Simulation summary

Compound; Space group; System; Theory; Remark; Result
fluorinated β-Ga2O3(010) with 11.6 F/nm²; -; top Ga atom (originally bonded to 3 F and 2 O) carrying 2 OH (the surface has 2 F fewer), surface area of 1.37 nm² per cell; r2SCAN+rVV10; the surface is metastable, as it has a lower form; "Bader charge of the Ga atom 2.04 e; total Bader charge of the ligands -1.23 e; outward displacement of the Ga atom 0.02 Å; length of the Ga atom's shortest bond to the surface 1.86 Å; number of the Ga atom's remaining bonds to the surface 3"
gas-phase dissociation TeCl(OEt) → Te(OEt) + Cl; -; -; PBE0-D3(BJ)//ωB97X-D3(BJ); not checked against measurements; bond dissociation energy at 0 K 2.77 eV
C_O+F near the a-SiO2/a-InGaZnO4 interface (model 2); -; depth in a-InGaZnO4 = 4.0 Å, relative to interface 1; HISS; "one site in one model; includes a wider rearrangement of the stack; not checked against measurements"; "binding energy (positive if bound) relative to a free F atom (charge +1 before and after) 6.34 eV; binding energy (positive if bound) relative to a free F atom (Fermi level at the CBM of amorphous InGaZnO4) 4.80 eV"
gaseous guan; -; name: the neutral radical of the N,N'-diisopropyl-2-dimethylamidoguanidinato ligand; ωB97M-V//ωB97X-D3(BJ); -; "N 2p share of the extra electron's orbital in the relaxed anion 88 %; C 2p share of the extra electron's orbital in the relaxed anion 5 %; root-mean-square radius of the extra electron's orbital in the relaxed anion 1.8 Å"
pristine W(110); -; "C atom (in C6H15NSi; bonded to 3 H and C; one of 3 alike) of reacted SiH3(NiPr2) (split into C6H16NSi (on W) and H (on W)), adsorbed at a surface density of 0.88 × 10¹⁴ per cm²"; r2SCAN+rVV10; other products may be lower; "bond length C-H 1.09 Å; bond length C-C 1.53 Å; height above the adsorbate-free surface's top heavy atom 4.5 Å"
a-SiO2 with a surface OH coverage of 4.1 per nm²; -; "reaction O-H* + AlMe3 → O-AlMe2* + CH4 (AlMe3 = trimethylaluminium) at a full inhibitor layer of acetic acid (bound by AcOH + OH* → C2H3O2* + H2O; 3.4 per nm²), A = 1.45 nm² per cell"; rev-vdW-DF2//r2SCAN+rVV10; "not checked against measurements; one patch of a glass that a learned potential made; the slab has a lower form"; "transition-state energy (relative to the separated reactants) -0.03 eV; activation barrier (from the adsorbed state) 1.03 eV; shift of the transition-state energy by the inhibitor (inhibited less uninhibited surface, each at its best site) 0.76 eV; reaction energy (from the separated reactants to the adsorbed products) -2.42 eV; reaction energy (from the separated reactants to the separated products) -2.25 eV"
bixbyite In2O3; Ia-3; Al migration by the interstitial mechanism, path: the lowest for long-range travel, charge +3; r²SCAN; not checked against measurements; "lowest principal value of the saddle's elastic dipole less the ground state's orientation average (positive if it expands the crystal) -12.2 eV; middle principal value of the saddle's elastic dipole less the ground state's orientation average (positive if it expands the crystal) 0.1 eV; highest principal value of the saddle's elastic dipole less the ground state's orientation average (positive if it expands the crystal) 1.2 eV"
amorphous mixed oxide of indium, gallium and zinc in the atomic proportions 1:3:2; -; "Ga atom (bonded to 5 O; to 6 O without the defect; 3.85 Å from the defect) at interstitial H (charge -1; as a hydroxyl; nearest metals Zn at 2.4 Å, In at 2.7 Å, Ga at 2.7 Å, Zn at 2.7 Å and In at 2.8 Å)"; LAK on r2SCAN geometries; "such values missed their lab check; a learned potential made the glass; metals trap two of the electrons, and in HSE06 such forms are almost never as stable as charge +1; includes a lasting rearrangement of the glass"; quadrupole coupling C_Q of ⁷¹Ga 22.6 MHz
germanium (100)-(2×1) surface with one OH group and one hydrogen atom per dimer and the groups lined up on one side of the row; -; "band of the Ge-O stretch of O bonded to Ge and Si (mixed with the Si-O stretch of O bonded to Ge and Si; one mode per cell) at the reacting site after the step O-H* + SiMe3(NMe2) → O-SiMe3* + HNMe2, in-plane cell area of 1.3 nm²"; rev-vdW-DF2; the product may have lower forms; harmonic wavenumber 482 cm-1
elementary step CHCHCHCCH* + * → CHCHCH* + CHC* on Al-terminated RuAl(100); -; -; harmonic transition-state theory on r2SCAN+rVV10//rev-vdW-DF2; the same calculation in rev-vdW-DF2 missed its lab check on barriers; "log10 of the forward rate constant in s⁻¹ (200 °C) -2.5; log10 of the forward rate constant in s⁻¹ (300 °C) 0.4; log10 of the forward rate constant in s⁻¹ (400 °C) 2.4; log10 of the backward rate constant in s⁻¹ (300 °C, per site at unit coverages) 5.6"
periclase (magnesia); -; Ca(Mg) center, neutral charge state, defect density 1×10²⁰ cm⁻³; PBEsol (partly with r2SCAN force constants) + T-matrix and Boltzmann transport; the same calculation in r2SCAN missed its lab check; "mean phonon-defect scattering rate from the mass change alone (2 THz) 0.046 ns⁻¹; mean phonon-defect scattering rate from the mass change alone (3 THz) 0.28 ns⁻¹; mean phonon-defect scattering rate from the mass change alone (4 THz) 1.2 ns⁻¹; mean phonon-defect scattering rate from the mass change alone (6 THz) 17 ns⁻¹; mean phonon-defect scattering rate from the mass change alone (8 THz) 42 ns⁻¹; mean phonon-defect scattering rate from the mass change alone (12 THz) 12 ns⁻¹"
bond-breaking step that turns adsorbed CH2N into adsorbed HCN plus hydrogen adatom on Ni/Si-terminated NiSi(111); -; -; r2SCAN+rVV10//rev-vdW-DF2; the same calculation in rev-vdW-DF2 missed its lab check; activation barrier from the adsorbed reactant 1.50 eV
a-Si3N4 with 4.3 NH2/nm² and 4.3 NH/nm²; -; "reaction Mo(CO)6 → MoC6O6(NH2)* (in which the surface's Si-N bond parts, with what it took from the surface in brackets) at a full inhibitor layer of butanoic acid (bound by nPrCOOH + NH2* → C4H7O2* + NH3; 4.3 per nm²), A = 1.16 nm² per cell"; ωB97M-V//r2SCAN+rVV10; "not checked against measurements; an unconfirmed saddle; its edge-sharing tetrahedra may be unusually reactive; one patch of a glass that a learned potential made; the slab has a lower form"; "transition-state energy (relative to the separated reactants) 1.96 eV; activation barrier (from the adsorbed state) 2.54 eV; shift of the transition-state energy by the inhibitor (inhibited less uninhibited surface, each at its best site) 0.79 eV"
t-HfO2:Gd (P42/nmc) with 6.25% Gd on the cation sublattice and 1.56% charge-compensating V_O on the O sublattice; -; on a (001) polar-phase template at +1% epitaxial strain, in its own energetically favored orientation, one Hf30Gd2O63 quasirandom configuration; r2SCAN+rVV10; the tetragonal cell is distorted, and is tetragonal only on average; "density 10.061 g/cm³; effective polar phonon frequency 332 cm-1"
gas-phase dissociative electron attachment e⁻ + SiBr(OMe)3 → Si(OMe)3 + Br⁻; -; -; PBE0-D3(BJ)//ωB97X-D3(BJ); not checked against measurements; thermochemical threshold energy at 0 K 1.08 eV
monoclinic AuAl; P2_1/m; -; HSE; not checked against measurements; "product ρλ of resistivity and mean free path (constant mean free path, xx, along a) 19.7 ×10⁻¹⁶ Ω m²; product ρλ of resistivity and mean free path (constant mean free path, yy, along b) 15.1 ×10⁻¹⁶ Ω m²; product ρλ of resistivity and mean free path (constant mean free path, zz) 9.95 ×10⁻¹⁶ Ω m²; product ρλ of resistivity and mean free path (constant mean free path, xz) 1.12 ×10⁻¹⁶ Ω m²; product ρλ of resistivity and mean free path (constant mean free path, averaged over directions) 13.7 ×10⁻¹⁶ Ω m²"
dissociative electron capture by gaseous RuF4 to give RuF3 + F⁻; -; -; PBE0-D3(BJ)//ωB97X-D3(BJ); not checked against measurements; thermochemical threshold energy at 0 K 0.24 eV
reaction Ru(PhEt)(chd)* + O* → Ru(PhEt)* + cyclo[CH(O)CH2CH2CHCHCH]* on Ru(0001); -; PhEt: ethylbenzene, chd: 1,3-cyclohexadiene; optB88-vdW//rev-vdW-DF2; "the same calculation in rev-vdW-DF2 missed its lab check; the path may rise further; only an estimate, as no saddle converged"; activation barrier from the separately adsorbed reactants 1.07 eV
orthorhombic Pt2NiGe; Fmmm; structure optimized with r2SCAN, axes chosen so that c > b > a; r2SCAN + Boltzmann transport with a constant relaxation time; "this method missed its lab check on Hall coefficients for a constant mean free path; the mean Hall coefficient's sign depends on the scattering that is assumed"; "ordinary weak-field Hall coefficient at 295 K (negative if electron-like) (field along a) 8.16 ×10⁻¹⁰ m³/C; ordinary weak-field Hall coefficient at 295 K (negative if electron-like) (field along b) 2.92 ×10⁻¹⁰ m³/C; ordinary weak-field Hall coefficient at 295 K (negative if electron-like) (field along c) -10.8 ×10⁻¹⁰ m³/C; ordinary weak-field Hall coefficient at 295 K (negative if electron-like) (averaged over directions) 0.086 ×10⁻¹⁰ m³/C"
cubic La4Pb3; I-43d; DFT-r2SCAN optimised crystal structure; LAK + Boltzmann transport with a constant mean free path; "the same calculation in r2SCAN missed its lab check; its Fermi surface is small, so slight doping could change this greatly; it has a gap, or nearly one, in some functional, so may be no metal; the mean Hall coefficient's sign depends on the scattering that is assumed"; ordinary weak-field Hall coefficient at 295 K (negative if electron-like) -202 ×10⁻¹⁰ m³/C
a-InGaZnO4 (low density, 5.24 g/cc); -; In atom (bonded to 5 O at 2.08 to 2.19 Å), quenched, defect-free, sample ID 6; r²SCAN; "such values missed their lab check, which had only other elements; a learned potential made the glass; the sign means little, as η is near 1"; "quadrupole coupling C_Q of ¹¹⁵In -231 MHz; field-gradient asymmetry η 0.97"
adsorbate-free Si(001)-2×1 with one Sb atom on the nearest crystallographically similar top site not bonded to the site; -; reaction AsH3(g) → AsH2* + H* (dissociative adsorption) at the two atoms of one dimer (bare Si and bare Si), A = 2.36 nm² per surface cell; transition-state theory on r2SCAN+rVV10; this method missed its lab check on barriers; log10 of the rate constant of crossing the barrier in s⁻¹ (from the adsorbed state, 1000 °C) 10.8
Si–Ge oxidation by H2SO5(aq) in SiGe modeled as the SiH2(GeH3)-GeH3 cluster; -; 3 extra explicit H2O, preassociated etchant at 1 mol/L, concerted oxidation; ωB97M-V/C-PCM//B3LYP-D4; "this method missed its lab check; ωB97M-V's barriers for Ge and SiGe are far above those from measured etch rates"; "Gibbs energy barrier at 25 °C (largest rise from the reactants or any minimum reached first) 149.3 kJ/mol; log10 of the Eyring rate per bond in s⁻¹ (25 °C, 1 mol/L of preassociated etchant) -13.4"
cubic elemental silicon; Fd-3m; recoiling Si atom, E_PKA = 14.3 eV, one run, T = 0 K, 144 atoms, CN = 4 (Si), initial velocity along [0.83 -0.98 -1], 5° off the PKA→bonded neighbor vector, impact parameter b = 0.2 Å to Si 2.4 Å ahead; r2SCAN molecular dynamics; -; "potential energy over the perfect crystal's (at 3.43 fs) 1.06 eV; potential energy over the perfect crystal's (at 5.84 fs) 3.49 eV; potential energy over the perfect crystal's (at 8.62 fs) 7.26 eV; potential energy over the perfect crystal's (at 12.44 fs) 7.72 eV; potential energy over the perfect crystal's (at 17.21 fs) 3.88 eV; potential energy over the perfect crystal's (at 25.48 fs) 3.98 eV"
BaTiO3(001) thin-film capacitor (polar tetragonal P4mm phase) with Rh-terminated RhAl(001) electrodes at zero bias (short circuit); -; 16 cation planes thick, ending in TiO2 below and BaO above, CsCl-type RhAl strained to fit the film, abrupt single-domain model, polarized toward the top interface, reached by spontaneous reversal from the opposite polarity, planes counted from the interface that the polarization points away from; r2SCAN+rVV10; "not checked against measurements; the electrode is strained by up to 5.7%"; "out-of-plane polar cation-anion offset in cation plane 13 0.14 Å; out-of-plane polar cation-anion offset in cation plane 14 0.14 Å; out-of-plane polar cation-anion offset in cation plane 15 0.14 Å; out-of-plane polar cation-anion offset in cation plane 16 0.14 Å"
amorphous In-Ga-Zn oxide (In:Ga:Zn = 2:3:1); -; "In atom (bonded to 5 O; 3.57 Å from the defect) at interstitial H (charge +1; as a hydroxyl; nearest metals Ga at 2.6 Å, In at 2.6 Å, Ga at 2.7 Å, In at 2.8 Å and In at 3.0 Å)"; LAK on r2SCAN geometries; "such values missed their lab check, which had only other elements; a learned potential made the glass"; quadrupole coupling C_Q of ¹¹⁵In -198 MHz
zinc-blende Ge0.5Si0.5; F-43m; La(Ge) center, ordered model, charge -1, La relaxed off the site, like an interstitial beside a vacancy, no free-carrier scattering, 1e20 defects/cm³, 300 K, relaxation-time approximation; r2SCAN + T-matrix and Boltzmann transport; "this method missed its lab check on dopants that give free carriers; the real, disordered material conducts heat much less well; rough, as an atom is too loosely held to be harmonic"; "phonon frequency (below which 50% of the heat is carried) 1.2 THz; phonon mean free path (below which 50% of the heat is carried) 120 nm"
H_i in a-In-Zn-O (In:Zn = 1:3); -; -; HSE; "a learned potential made the glass; not checked against measurements; only 7 of 28 sites gave a value; in r2SCAN it would probably ionise first at some sites; a larger cell would probably lower r2SCAN's barrier at most sites"; standard deviation over sites of the lowest single-hop barrier (charge -1, from H on metal to a hydroxyl) 0.38 eV
the reaction Si2H6* + Cl* → SiH3SiH2* + HCl* on Cu(111); -; -; rev-vdW-DF2; "this method missed its lab check; an adsorbate has partly split"; activation barrier from the separately adsorbed reactants 1.08 eV
one N atom replacing one O atom in amorphous In-Ga-Zn oxide (In:Ga:Zn atomic ratio 1:1:2); -; site: O, original bonds: O–Ga 1.84 Å, O–Ga 1.88 Å, O–Zn 1.97 Å; HSE; "a learned potential made the glass; not checked against measurements, and a related check on crystals missed; one site in one model"; "reaction energy of filling the O vacancy (negative if favourable) (from ½N2, charge 0 when empty and -1 when filled, Fermi level at the conduction band minimum) -0.24 eV; reaction energy of filling the O vacancy (negative if favourable) (from ½N2, charge +2 when empty and -1 when filled, Fermi level at the conduction band minimum) 0.51 eV"
Ir (single atom) / free-standing pristine 1L GaSe; -; -; rev-vdW-DF2 on r2SCAN+rVV10 geometries; "not checked against measurements; may not be converged; assumes that the spin changes freely"; barrier to pass through the sheet from its deepest site 3.81 eV
tetragonal ZrO2:Si (P42/nmc, Si at 6.25% of cations); -; on a (001) polar-phase template at +2% epitaxial strain, in its own energetically favored orientation, one Zr30Si2O64 quasirandom configuration; LDA; "not checked against measurements; the tetragonal cell is distorted, and is tetragonal only on average"; "shortest edge of the pseudocubic cell 4.966 Å; middle edge of the pseudocubic cell 5.104 Å; longest edge of the pseudocubic cell 5.342 Å"